Relaxed structures from a DFT study of these cases:
- H2 adsorbed on wurtzite CoO(0001) with 5.7 bridging OH per nm² (a model of cobalt's native oxide), carrying the product of Ru(EtCp)2 → C14H17Ru* + H* (by C-H scission, and then H2O leaves to the gas, taking the surface's OH with it)
- the reaction Ru(EtCp)(C7H8)* + H2 → RuH(C7H8)* + EtCpH on wurtzite CoO(0001) with 5.7 bridging OH per nm² (a model of cobalt's native oxide), carrying the product of Ru(EtCp)2 → C14H17Ru* + H* (by C-H scission, and then H2O leaves to the gas, taking the surface's OH with it)

They can include metastable forms and reference structures, such as a clean host or a free molecule. Learned potentials proposed many of the starting structures, and made any amorphous part.

A slab (C14Co48H32O55Ru), relaxed in r2SCAN+rVV10 with the first 40 atoms held:
150
Lattice="12.7368 0 0 -6.3684 11.0304 0 0 0 30" pbc="T T F"
H 1.754 0.906 6.001
H 8.122 0.905 6.001
H 0.161 3.662 6
H 6.529 3.664 6.001
H -1.429 6.42 6.001
H 4.937 6.42 6.001
H -3.023 9.176 6.001
H 3.343 9.178 6.001
O 1.616 0.842 6.953
O 7.983 0.842 6.953
O 4.662 0.851 7.036
O 11.029 0.853 7.035
O 0.023 3.598 6.952
O 3.07 3.609 7.035
O 6.391 3.6 6.953
O 9.437 3.61 7.036
O -1.568 6.356 6.953
O 1.477 6.366 7.036
O 4.799 6.357 6.953
O 7.845 6.368 7.035
O -3.161 9.113 6.953
O -0.115 9.124 7.035
O 3.206 9.114 6.953
O 6.253 9.126 7.036
Co -0.131 1.685 7.573
Co 6.238 1.686 7.574
Co -1.722 4.443 7.574
Co 4.645 4.444 7.574
Co -3.314 7.199 7.574
Co 3.053 7.201 7.574
Co -4.906 9.958 7.574
Co 1.46 9.959 7.574
Co 3.228 1.888 7.74
Co 9.595 1.89 7.74
Co 1.635 4.645 7.739
Co 8.002 4.647 7.74
Co 0.044 7.403 7.741
Co 6.411 7.405 7.74
Co -1.55 10.16 7.74
Co 4.818 10.162 7.739
O -0.074 1.844 9.514
O 6.349 1.815 9.502
O 4.717 4.534 9.528
O -1.613 4.576 9.539
O 3.179 7.319 9.5
O -3.221 7.355 9.521
O -4.821 10.139 9.523
O 1.562 10.059 9.512
O 3.217 1.842 9.711
O 9.512 1.92 9.685
O 1.607 4.578 9.722
O 7.966 4.657 9.707
O 0.026 7.36 9.696
O 6.375 7.41 9.702
O -1.545 10.099 9.693
O 4.787 10.156 9.684
Co 7.931 0.873 10.13
Co 1.526 0.958 10.147
Co 6.344 3.651 10.134
Co 4.763 6.389 10.127
Co -3.215 9.211 10.129
Co 3.171 9.163 10.131
Co -0.039 3.645 10.238
Co -1.619 6.431 10.15
Co 11.091 0.978 10.335
Co 1.627 6.451 10.348
Co 4.82 0.911 10.356
Co 3.189 3.668 10.434
Co 9.549 3.746 10.408
Co 7.961 6.501 10.388
Co 0.033 9.191 10.421
Co 6.364 9.259 10.385
O 7.985 0.688 12.031
O 6.4 3.472 12.043
O 4.825 6.212 12.033
O 3.267 9.006 12.027
O 1.487 1.019 12.077
O -1.621 6.379 12.078
O -3.237 9.186 12.054
O 0.019 3.516 12.189
O 4.868 0.862 12.322
O 10.988 1.02 12.277
O 1.668 6.5 12.312
O 9.513 3.807 12.414
O 7.916 6.559 12.39
O 0.05 9.18 12.392
O 6.336 9.321 12.378
O 3.165 3.633 12.483
Co -4.719 10.227 12.723
Co 3.15 1.697 12.842
Co 6.524 1.713 12.835
Co 4.918 4.474 12.847
Co -1.484 4.604 12.783
Co 1.495 4.627 12.833
Co 3.37 7.269 12.831
Co -3.115 7.409 12.759
Co 1.761 9.981 12.848
Co 9.34 1.875 12.871
Co 7.782 4.651 12.877
Co 6.194 7.412 12.862
Co 4.614 10.181 12.936
Co -0.065 1.734 13.028
Co -0.069 7.309 13.029
Co -1.676 10.042 13.041
O 3.018 0.001 14.062
O -0.026 5.444 14.059
O -1.758 8.186 14.09
O 7.891 2.011 14.243
O 6.33 4.812 14.239
O 4.762 7.531 14.246
O 3.133 10.222 14.26
H 7.757 2.76 14.835
H 6.192 5.583 14.801
H 4.641 8.296 14.821
C -0.345 1.047 14.873
H 6.925 9.997 14.884
H 3.073 10.92 14.922
H 2.652 0.121 14.952
H 2.831 2.744 15.012
H -0.017 5.397 15.018
H -1.885 8.184 15.042
H 10.028 2.968 15.129
H 5.341 2.934 15.217
H -1.097 3.629 15.291
C 6.277 10.73 15.353
H 4.783 1.291 15.572
C 10.908 2.987 15.79
C 11.493 1.612 15.86
C 4.753 2.33 15.91
C 3.32 2.848 15.992
H 3.329 3.924 16.196
C 5.553 10.478 16.561
C 11.2 0.636 16.872
Ru 0.589 1.061 16.906
H 5.241 2.38 16.887
H -2.592 4.615 17
C 2.51 2.164 17.054
C 10.497 3.589 17.127
H 5.551 9.56 17.132
H 3.393 0.103 17.151
C 2.681 0.822 17.53
H 9.685 3.021 17.586
H 10.562 0.779 17.732
H -1.399 3.591 17.823
H 1.192 3.804 17.801
C 1.523 2.779 17.885
C 1.817 0.622 18.649
C 1.097 1.835 18.869
H -4.637 10.748 19.232
H 0.372 2.009 19.648

A slab (C14Co48H34O55Ru), relaxed in r2SCAN+rVV10 with the first 40 atoms held:
152
Lattice="12.7368 0 0 -6.3684 11.0304 0 0 0 30" pbc="T T F"
H 1.754 0.906 6.001
H 8.122 0.905 6.001
H 0.161 3.662 6
H 6.529 3.664 6.001
H -1.429 6.42 6.001
H 4.937 6.42 6.001
H -3.023 9.176 6.001
H 3.343 9.178 6.001
O 1.616 0.842 6.953
O 7.983 0.842 6.953
O 4.662 0.851 7.036
O 11.029 0.853 7.035
O 0.023 3.598 6.952
O 3.07 3.609 7.035
O 6.391 3.6 6.953
O 9.437 3.61 7.036
O -1.568 6.356 6.953
O 1.477 6.366 7.036
O 4.799 6.357 6.953
O 7.845 6.368 7.035
O -3.161 9.113 6.953
O -0.115 9.124 7.035
O 3.206 9.114 6.953
O 6.253 9.126 7.036
Co -0.131 1.685 7.573
Co 6.238 1.686 7.574
Co -1.722 4.443 7.574
Co 4.645 4.444 7.574
Co -3.314 7.199 7.574
Co 3.053 7.201 7.574
Co -4.906 9.958 7.574
Co 1.46 9.959 7.574
Co 3.228 1.888 7.74
Co 9.595 1.89 7.74
Co 1.635 4.645 7.739
Co 8.002 4.647 7.74
Co 0.044 7.403 7.741
Co 6.411 7.405 7.74
Co -1.55 10.16 7.74
Co 4.818 10.162 7.739
O 6.364 1.814 9.498
O -0.087 1.885 9.521
O 4.757 4.547 9.515
O -1.595 4.582 9.543
O 3.148 7.295 9.516
O -3.245 7.371 9.512
O 1.555 10.052 9.516
O -4.849 10.151 9.518
O 3.224 1.809 9.695
O 9.506 1.927 9.683
O 1.608 4.568 9.738
O 7.985 4.672 9.704
O 0.034 7.351 9.697
O 6.356 7.417 9.703
O -1.539 10.08 9.69
O 4.761 10.158 9.686
Co 7.937 0.864 10.138
Co 1.507 0.972 10.127
Co 6.375 3.652 10.123
Co -1.636 6.448 10.123
Co 4.75 6.393 10.143
Co 3.156 9.145 10.14
Co -3.233 9.228 10.106
Co 4.838 0.896 10.331
Co 11.086 0.988 10.327
Co -0.044 3.664 10.316
Co 3.224 3.65 10.36
Co 9.565 3.755 10.408
Co 1.605 6.434 10.396
Co 7.946 6.514 10.389
Co 0.033 9.176 10.435
Co 6.343 9.266 10.385
O 8.009 0.68 12.038
O 6.461 3.463 12.026
O 4.792 6.195 12.05
O -1.708 6.469 12.036
O 3.242 8.975 12.04
O -3.285 9.251 12.022
O 1.476 1.08 12.05
O 4.911 0.856 12.293
O 10.994 1.034 12.271
O 0.021 3.619 12.295
O 3.296 3.576 12.381
O 9.533 3.82 12.407
O 1.592 6.432 12.387
O 7.866 6.574 12.39
O 0.052 9.164 12.413
O 6.312 9.334 12.38
Co -3.196 7.482 12.749
Co -4.761 10.283 12.708
Co 3.184 1.677 12.787
Co 6.552 1.712 12.835
Co 1.653 4.539 12.795
Co 4.992 4.456 12.847
Co -1.52 4.731 12.831
Co 3.317 7.235 12.844
Co 9.351 1.896 12.869
Co 7.811 4.66 12.876
Co 6.147 7.425 12.868
Co 1.76 9.976 12.867
Co 4.595 10.19 12.914
Co -0.074 1.766 13.037
Co -1.687 10.057 13.014
Co -0.146 7.313 13.065
O 3.005 0.054 14.017
O -1.881 8.278 14.09
O 7.904 2.023 14.248
O 4.716 7.522 14.246
O 6.366 4.742 14.263
O -0.47 5.688 14.284
O 3.15 10.239 14.27
H 1.988 4.367 14.57
H 1.279 4.706 14.585
H 7.745 2.792 14.808
H 6.225 5.497 14.846
H 4.589 8.285 14.824
H 2.618 0.264 14.885
C -0.244 1.055 14.891
H -5.655 10.03 14.937
H 3.08 10.96 14.907
H -1 5.977 15.034
H -2.063 8.398 15.026
H -1.117 3.608 15.111
H 10.05 2.85 15.343
C 6.496 10.794 15.438
H 3.404 2.57 15.649
C -1.703 3.003 15.811
C 11.707 1.674 15.938
H 4.53 0.193 16.042
H -3.539 9.446 16.459
C 2.895 2.32 16.572
Ru 0.96 1.287 16.764
C 5.956 10.628 16.751
H -2.382 4.734 16.923
C 4.123 0.052 17.048
H 1.633 4.129 16.982
C 11.603 0.787 17.059
C -1.89 3.776 17.11
H -1.949 8.934 17.093
C -2.764 9.656 17.202
C 3.1 1.114 17.322
C 1.975 3.15 17.281
H 6.069 9.763 17.388
H -0.925 3.966 17.585
H 4.961 0.206 17.738
H 10.225 3.228 17.82
H 11.085 0.985 17.986
H -3.207 9.496 18.186
C 2.286 1.21 18.496
C 1.601 2.462 18.475
H 0.917 2.823 19.228
H 2.216 0.469 19.278

A slab (C14Co48H34O55Ru), relaxed in r2SCAN+rVV10 with the first 40 atoms held:
152
Lattice="12.7368 0 0 -6.3684 11.0304 0 0 0 30" pbc="T T F"
H 1.754 0.906 6.001
H 8.122 0.905 6.001
H 0.161 3.662 6
H 6.529 3.664 6.001
H -1.429 6.42 6.001
H 4.937 6.42 6.001
H -3.023 9.176 6.001
H 3.343 9.178 6.001
O 1.616 0.842 6.953
O 7.983 0.842 6.953
O 4.662 0.851 7.036
O 11.029 0.853 7.035
O 0.023 3.598 6.952
O 3.07 3.609 7.035
O 6.391 3.6 6.953
O 9.437 3.61 7.036
O -1.568 6.356 6.953
O 1.477 6.366 7.036
O 4.799 6.357 6.953
O 7.845 6.368 7.035
O -3.161 9.113 6.953
O -0.115 9.124 7.035
O 3.206 9.114 6.953
O 6.253 9.126 7.036
Co -0.131 1.685 7.573
Co 6.238 1.686 7.574
Co -1.722 4.443 7.574
Co 4.645 4.444 7.574
Co -3.314 7.199 7.574
Co 3.053 7.201 7.574
Co -4.906 9.958 7.574
Co 1.46 9.959 7.574
Co 3.228 1.888 7.74
Co 9.595 1.89 7.74
Co 1.635 4.645 7.739
Co 8.002 4.647 7.74
Co 0.044 7.403 7.741
Co 6.411 7.405 7.74
Co -1.55 10.16 7.74
Co 4.818 10.162 7.739
O -0.074 1.844 9.514
O 6.349 1.815 9.502
O 4.718 4.533 9.528
O -1.613 4.576 9.539
O 3.179 7.317 9.5
O -3.22 7.354 9.52
O -4.821 10.139 9.523
O 1.562 10.061 9.511
O 3.217 1.842 9.712
O 9.513 1.92 9.685
O 1.608 4.578 9.722
O 7.966 4.656 9.708
O 0.026 7.36 9.696
O 6.377 7.408 9.702
O -1.545 10.1 9.693
O 4.786 10.156 9.683
Co 7.931 0.874 10.131
Co 1.526 0.959 10.147
Co 6.344 3.651 10.136
Co 4.764 6.388 10.127
Co -3.215 9.21 10.126
Co 3.17 9.162 10.13
Co -0.039 3.646 10.237
Co -1.619 6.431 10.152
Co 11.091 0.978 10.336
Co 1.627 6.451 10.35
Co 4.821 0.912 10.357
Co 3.189 3.668 10.435
Co 9.55 3.746 10.409
Co 7.963 6.5 10.388
Co 0.033 9.192 10.419
Co 6.363 9.258 10.382
O 7.984 0.69 12.032
O 6.4 3.473 12.046
O 4.824 6.212 12.033
O 3.263 9.005 12.025
O 1.484 1.021 12.077
O -1.622 6.377 12.079
O -3.236 9.183 12.051
O 0.018 3.518 12.189
O 4.869 0.865 12.323
O 10.988 1.019 12.277
O 1.665 6.5 12.313
O 9.512 3.805 12.417
O 7.917 6.56 12.391
O 0.047 9.18 12.389
O 6.335 9.32 12.373
O 3.165 3.633 12.486
Co -4.718 10.225 12.714
Co 3.148 1.697 12.843
Co 6.526 1.714 12.839
Co 4.918 4.475 12.847
Co -1.485 4.603 12.786
Co 1.494 4.628 12.835
Co 3.367 7.269 12.832
Co -3.115 7.409 12.761
Co 1.756 9.981 12.845
Co 9.342 1.875 12.873
Co 7.783 4.652 12.879
Co 6.194 7.413 12.861
Co 4.61 10.178 12.936
Co -0.067 1.738 13.028
Co -0.072 7.309 13.031
Co -1.677 10.042 13.039
O 3.017 0 14.057
O -0.028 5.442 14.06
O -1.757 8.186 14.091
O 7.896 2.012 14.247
O 6.33 4.817 14.239
O 4.761 7.532 14.244
O 3.125 10.223 14.256
H 7.764 2.763 14.836
H 6.19 5.59 14.798
H 4.64 8.295 14.822
H 6.885 9.971 14.816
H 2.64 0.108 14.943
C -0.347 1.036 14.869
H 3.061 10.921 14.918
H 2.825 2.731 15.032
H -0.021 5.401 15.02
H -1.895 8.192 15.041
H 5.332 2.972 15.235
H 10.07 2.982 15.174
C 6.255 10.702 15.31
H -1.051 3.623 15.369
H 4.81 1.307 15.541
C 10.943 2.975 15.844
C 11.511 1.59 15.878
C 4.758 2.334 15.911
C 3.315 2.817 16.013
H -4.27 8.133 16.066
H 3.298 3.885 16.252
H -4.405 8.806 16.358
C 5.54 10.431 16.521
C 11.212 0.595 16.869
Ru 0.609 0.974 16.891
H 5.248 2.363 16.887
H 3.427 0.023 17.042
C 2.528 2.079 17.057
H -2.553 4.572 17.096
H 5.525 9.498 17.067
C 10.525 3.539 17.195
C 2.714 0.716 17.464
H 9.704 2.965 17.628
H 10.586 0.727 17.74
C 1.553 2.647 17.935
H -1.378 3.514 17.9
H 1.214 3.673 17.904
C 1.871 0.457 18.588
C 1.15 1.654 18.88
H -4.567 10.555 19.128
H 0.437 1.787 19.679

A slab (C14Co48H32O55Ru), relaxed in r2SCAN+rVV10 with the first 40 atoms held:
150
Lattice="12.7368 0 0 -6.3684 11.0304 0 0 0 30" pbc="T T F"
H 1.754 0.906 6.001
H 8.122 0.905 6.001
H 0.161 3.662 6
H 6.529 3.664 6.001
H -1.429 6.42 6.001
H 4.937 6.42 6.001
H -3.023 9.176 6.001
H 3.343 9.178 6.001
O 1.616 0.842 6.953
O 7.983 0.842 6.953
O 4.662 0.851 7.036
O 11.029 0.853 7.035
O 0.023 3.598 6.952
O 3.07 3.609 7.035
O 6.391 3.6 6.953
O 9.437 3.61 7.036
O -1.568 6.356 6.953
O 1.477 6.366 7.036
O 4.799 6.357 6.953
O 7.845 6.368 7.035
O -3.161 9.113 6.953
O -0.115 9.124 7.035
O 3.206 9.114 6.953
O 6.253 9.126 7.036
Co -0.131 1.685 7.573
Co 6.238 1.686 7.574
Co -1.722 4.443 7.574
Co 4.645 4.444 7.574
Co -3.314 7.199 7.574
Co 3.053 7.201 7.574
Co -4.906 9.958 7.574
Co 1.46 9.959 7.574
Co 3.228 1.888 7.74
Co 9.595 1.89 7.74
Co 1.635 4.645 7.739
Co 8.002 4.647 7.74
Co 0.044 7.403 7.741
Co 6.411 7.405 7.74
Co -1.55 10.16 7.74
Co 4.818 10.162 7.739
O -0.073 1.844 9.514
O 6.349 1.814 9.502
O 4.718 4.534 9.527
O -1.613 4.577 9.539
O 3.18 7.318 9.5
O -3.221 7.356 9.521
O -4.821 10.139 9.523
O 1.562 10.059 9.512
O 3.217 1.841 9.711
O 9.514 1.921 9.685
O 1.608 4.579 9.721
O 7.966 4.657 9.707
O 0.026 7.361 9.696
O 6.377 7.41 9.702
O -1.545 10.098 9.693
O 4.787 10.156 9.684
Co 7.932 0.873 10.13
Co 1.526 0.958 10.148
Co 6.345 3.651 10.133
Co 4.764 6.389 10.128
Co -3.215 9.211 10.13
Co 3.172 9.162 10.132
Co -0.038 3.646 10.236
Co -1.619 6.432 10.15
Co 11.092 0.978 10.335
Co 1.627 6.452 10.349
Co 4.82 0.911 10.355
Co 3.189 3.669 10.433
Co 9.549 3.746 10.408
Co 7.962 6.501 10.388
Co 0.034 9.192 10.421
Co 6.365 9.259 10.385
O 7.986 0.688 12.03
O 6.4 3.472 12.043
O 4.825 6.212 12.033
O 3.266 9.005 12.027
O 1.485 1.019 12.078
O -1.62 6.379 12.078
O -3.238 9.186 12.055
O 0.019 3.518 12.186
O 4.867 0.862 12.321
O 10.989 1.021 12.277
O 1.667 6.501 12.312
O 9.513 3.807 12.415
O 7.917 6.56 12.391
O 0.051 9.182 12.393
O 6.335 9.321 12.379
O 3.165 3.633 12.481
Co -4.72 10.227 12.724
Co 3.149 1.698 12.841
Co 6.524 1.712 12.832
Co 4.918 4.474 12.846
Co -1.483 4.605 12.783
Co 1.495 4.628 12.833
Co 3.369 7.269 12.832
Co -3.115 7.409 12.759
Co 1.761 9.982 12.849
Co 9.34 1.876 12.871
Co 7.782 4.651 12.877
Co 6.194 7.413 12.863
Co 4.614 10.182 12.934
Co -0.066 1.739 13.028
Co -0.069 7.31 13.03
Co -1.676 10.043 13.042
O 3.017 0.001 14.062
O -0.024 5.444 14.059
O -1.757 8.186 14.09
O 7.889 2.01 14.242
O 6.33 4.81 14.239
O 4.762 7.531 14.246
O 3.135 10.224 14.26
H 7.752 2.76 14.832
H 6.192 5.581 14.802
H 4.64 8.298 14.821
C -0.343 1.063 14.878
H 6.937 10.016 14.897
H 3.076 10.922 14.922
H 2.654 0.126 14.952
H 2.853 2.742 14.999
H -0.015 5.389 15.019
H -1.882 8.181 15.042
H 5.363 2.9 15.198
H 9.985 2.953 15.173
H -1.14 3.631 15.232
C 6.287 10.749 15.363
H 4.787 1.267 15.572
C 10.897 2.998 15.787
C 11.495 1.629 15.865
C 4.769 2.31 15.899
C 3.343 2.847 15.978
H 3.367 3.924 16.174
C 5.568 10.5 16.576
C 11.211 0.657 16.883
Ru 0.596 1.089 16.908
H 5.259 2.366 16.874
C 2.525 2.181 17.045
H -2.567 4.653 16.982
C 10.55 3.639 17.124
H 3.388 0.112 17.168
H 5.575 9.586 17.153
C 2.683 0.843 17.538
H 10.577 0.802 17.746
H 9.779 3.072 17.65
H -1.307 3.682 17.77
H 1.217 3.841 17.765
C 1.54 2.815 17.866
C 1.814 0.664 18.657
C 1.104 1.887 18.861
H -4.651 10.798 19.25
H 0.375 2.076 19.633

A slab (C14Co48H32O55Ru), relaxed in r2SCAN+rVV10 with the first 40 atoms held:
150
Lattice="12.7368 0 0 -6.3684 11.0304 0 0 0 30" pbc="T T F"
H 1.754 0.906 6.001
H 8.122 0.905 6.001
H 0.161 3.662 6
H 6.529 3.664 6.001
H -1.429 6.42 6.001
H 4.937 6.42 6.001
H -3.023 9.176 6.001
H 3.343 9.178 6.001
O 1.616 0.842 6.953
O 7.983 0.842 6.953
O 4.662 0.851 7.036
O 11.029 0.853 7.035
O 0.023 3.598 6.952
O 3.07 3.609 7.035
O 6.391 3.6 6.953
O 9.437 3.61 7.036
O -1.568 6.356 6.953
O 1.477 6.366 7.036
O 4.799 6.357 6.953
O 7.845 6.368 7.035
O -3.161 9.113 6.953
O -0.115 9.124 7.035
O 3.206 9.114 6.953
O 6.253 9.126 7.036
Co -0.131 1.685 7.573
Co 6.238 1.686 7.574
Co -1.722 4.443 7.574
Co 4.645 4.444 7.574
Co -3.314 7.199 7.574
Co 3.053 7.201 7.574
Co -4.906 9.958 7.574
Co 1.46 9.959 7.574
Co 3.228 1.888 7.74
Co 9.595 1.89 7.74
Co 1.635 4.645 7.739
Co 8.002 4.647 7.74
Co 0.044 7.403 7.741
Co 6.411 7.405 7.74
Co -1.55 10.16 7.74
Co 4.818 10.162 7.739
O -0.074 1.845 9.513
O 6.348 1.815 9.502
O 4.717 4.534 9.528
O -1.613 4.576 9.539
O 3.179 7.319 9.5
O -3.221 7.356 9.521
O -4.821 10.139 9.523
O 1.562 10.06 9.512
O 3.217 1.842 9.711
O 9.513 1.921 9.685
O 1.607 4.579 9.722
O 7.965 4.657 9.707
O 0.026 7.361 9.695
O 6.376 7.41 9.702
O -1.546 10.099 9.693
O 4.787 10.156 9.684
Co 7.931 0.874 10.13
Co 1.526 0.958 10.146
Co 6.344 3.651 10.134
Co -1.619 6.431 10.15
Co 4.764 6.389 10.128
Co -3.216 9.211 10.13
Co 3.171 9.163 10.132
Co -0.039 3.646 10.237
Co 11.091 0.978 10.335
Co 1.627 6.452 10.348
Co 4.82 0.911 10.356
Co 3.189 3.668 10.434
Co 9.549 3.746 10.408
Co 7.962 6.501 10.388
Co 0.033 9.192 10.421
Co 6.364 9.259 10.385
O 7.986 0.69 12.03
O 6.4 3.473 12.044
O 4.824 6.213 12.033
O 3.265 9.006 12.027
O 1.487 1.02 12.075
O -1.621 6.379 12.077
O -3.238 9.187 12.056
O 0.019 3.518 12.188
O 4.868 0.864 12.323
O 10.989 1.021 12.277
O 1.666 6.502 12.311
O 9.512 3.808 12.414
O 7.916 6.56 12.391
O 0.049 9.183 12.392
O 6.335 9.322 12.378
O 3.165 3.634 12.484
Co -4.721 10.228 12.723
Co 3.149 1.698 12.841
Co 6.525 1.714 12.835
Co 4.918 4.475 12.848
Co -1.484 4.606 12.784
Co 1.494 4.63 12.833
Co 3.368 7.27 12.832
Co -3.116 7.41 12.758
Co 1.76 9.983 12.849
Co 9.341 1.876 12.87
Co 7.782 4.652 12.878
Co 6.193 7.414 12.862
Co 4.613 10.182 12.935
Co -0.064 1.737 13.027
Co -0.07 7.311 13.029
Co -1.677 10.044 13.041
O 3.014 0.003 14.062
O -0.025 5.445 14.059
O -1.757 8.186 14.09
O 7.892 2.01 14.244
O 6.33 4.812 14.24
O 4.761 7.533 14.245
O 3.133 10.225 14.259
H 7.758 2.76 14.836
H 6.193 5.582 14.803
H 4.639 8.298 14.821
C -0.342 1.052 14.874
H 6.938 10.005 14.892
H 3.072 10.923 14.922
H 2.651 0.127 14.952
H 2.82 2.794 15.022
H -0.014 5.395 15.018
H -1.88 8.178 15.042
H 10.038 2.972 15.104
H 5.335 2.923 15.203
H -1.094 3.638 15.305
C 6.286 10.737 15.357
H 4.745 1.286 15.54
C 10.904 2.989 15.784
C 11.492 1.616 15.857
C 4.74 2.32 15.894
C 3.321 2.869 15.998
H 3.359 3.941 16.221
C 5.561 10.485 16.566
C 11.201 0.641 16.871
Ru 0.587 1.076 16.908
H 5.24 2.345 16.865
H -2.628 4.606 16.988
C 2.504 2.189 17.058
C 10.46 3.58 17.116
H 5.563 9.57 17.14
H 3.394 0.131 17.174
C 2.677 0.85 17.544
H 9.64 3.006 17.551
H 10.562 0.783 17.731
H -1.451 3.579 17.832
H 1.173 3.828 17.783
C 1.508 2.805 17.878
C 1.806 0.654 18.659
C 1.081 1.867 18.867
H -4.649 10.784 19.248
H 0.349 2.044 19.639

A slab (C7Co48H24O55Ru), relaxed in r2SCAN+rVV10 with the first 40 atoms held:
135
Lattice="12.7368 0 0 -6.3684 11.0304 0 0 0 30" pbc="T T F"
H 1.754 0.906 6.001
H 8.122 0.905 6.001
H 0.161 3.662 6
H 6.529 3.664 6.001
H -1.429 6.42 6.001
H 4.937 6.42 6.001
H -3.023 9.176 6.001
H 3.343 9.178 6.001
O 1.616 0.842 6.953
O 7.983 0.842 6.953
O 4.662 0.851 7.036
O 11.029 0.853 7.035
O 0.023 3.598 6.952
O 3.07 3.609 7.035
O 6.391 3.6 6.953
O 9.437 3.61 7.036
O -1.568 6.356 6.953
O 1.477 6.366 7.036
O 4.799 6.357 6.953
O 7.845 6.368 7.035
O -3.161 9.113 6.953
O -0.115 9.124 7.035
O 3.206 9.114 6.953
O 6.253 9.126 7.036
Co -0.131 1.685 7.573
Co 6.238 1.686 7.574
Co -1.722 4.443 7.574
Co 4.645 4.444 7.574
Co -3.314 7.199 7.574
Co 3.053 7.201 7.574
Co -4.906 9.958 7.574
Co 1.46 9.959 7.574
Co 3.228 1.888 7.74
Co 9.595 1.89 7.74
Co 1.635 4.645 7.739
Co 8.002 4.647 7.74
Co 0.044 7.403 7.741
Co 6.411 7.405 7.74
Co -1.55 10.16 7.74
Co 4.818 10.162 7.739
O 6.317 1.795 9.513
O -0.099 1.898 9.52
O -1.616 4.611 9.544
O 4.778 4.552 9.502
O 3.156 7.257 9.517
O -3.242 7.411 9.511
O 1.583 10.063 9.509
O -4.867 10.195 9.52
O 3.201 1.779 9.701
O 9.465 1.945 9.678
O 1.592 4.525 9.71
O 7.977 4.69 9.703
O 0.077 7.302 9.705
O 6.378 7.437 9.702
O -1.532 10.078 9.699
O 4.749 10.134 9.682
Co 6.381 3.642 10.124
Co 4.784 6.393 10.133
Co -1.645 6.476 10.122
Co 3.156 9.105 10.134
Co -3.261 9.266 10.108
Co 7.91 0.873 10.153
Co 1.477 0.998 10.209
Co 11.061 0.984 10.248
Co 3.229 3.639 10.306
Co -0.069 3.685 10.317
Co 4.801 0.888 10.388
Co 9.553 3.774 10.411
Co 1.646 6.353 10.415
Co 7.965 6.534 10.399
Co 0.06 9.152 10.362
Co 6.352 9.281 10.39
O 6.508 3.467 12.025
O 4.905 6.214 12.034
O -1.738 6.587 12.04
O 3.221 8.89 12.035
O -3.334 9.401 12.024
O 7.948 0.663 12.053
O 1.368 1.196 12.128
O 10.876 0.978 12.178
O 3.383 3.612 12.277
O -0.081 3.662 12.285
O 4.854 0.836 12.384
O 9.554 3.849 12.412
O 1.73 6.209 12.408
O 7.933 6.623 12.397
O 0.124 9.075 12.353
O 6.325 9.38 12.391
Co 9.295 1.916 12.846
Co 5.038 4.473 12.839
Co 0.036 7.179 12.795
Co -3.185 7.623 12.823
Co -1.589 9.957 12.822
Co 4.557 10.15 12.834
Co -4.798 10.42 12.759
Co 6.514 1.723 12.858
Co 3.174 1.82 12.91
Co 1.662 4.267 12.944
Co 7.839 4.7 12.871
Co -1.534 4.83 12.864
Co 3.385 7.148 12.853
Co 6.212 7.462 12.873
Co 1.787 9.957 12.856
Co -0.333 1.816 13.004
O 2.678 0.373 14.193
O -0.573 5.995 14.216
O 4.769 7.534 14.244
O -2.223 8.685 14.217
O 7.897 2.034 14.252
O 6.405 4.772 14.256
O 3.169 10.221 14.256
H 1.808 3.56 14.57
H 7.764 2.807 14.813
H 6.257 5.526 14.839
H 0.064 5.594 14.817
H -1.612 8.188 14.773
H 4.592 8.291 14.814
H -3.1 10.908 14.774
H 3.098 10.992 14.831
C -0.604 1.44 14.972
H -1.597 4.049 15.041
Ru 1.415 1.905 15.122
H 6.58 10.362 15.08
C 0.085 0.299 15.557
C -0.495 2.495 15.974
C -1.342 3.711 16.049
H 9.568 2.573 16.305
H -0.818 4.534 16.543
C 0.76 0.695 16.748
C 10.095 3.396 16.795
H 9.436 4.267 16.809
C 0.408 2.067 16.998
H 1.422 0.083 17.344
H 0.737 2.667 17.835
H 10.295 3.099 17.827
